{"formula": "a-InGaZnO4 cooled at a rate of 270 × 10¹² K/s", "case": "O atom (bonded to 4 Zn; 3.42 Å from the defect) at an O vacancy (charge 0; the missing O was bonded to 1 In, 1 Ga and 2 Zn; nearest metals Ga at 1.5 Å, Zn at 1.8 Å, In at 2.3 Å, Zn at 2.6 Å and Ga at 3.4 Å)", "xc": "DFT-r2SCAN", "remark": "not checked against measurements; a learned potential made the glass; the structure isn't a minimum in HSE06; includes a lasting rearrangement of the glass; with the core hole its sign may differ", "initial-state contribution to the O 1s binding energy shift from the average over O atoms in the defect-free film [eV]": -0.33, "initial-state ΔBE(O 1s) vs. the same atom without the defect [eV]": -0.05}